Crystal	Symmetry	Case	Method	Lowest optical phonon at the zone centre (negative if imaginary) [cm⁻¹]
trigonal Ag3PO4	#164	+1% [11-20] uniaxial strain	PET-OMAD-S (machine-learned potential)	49.10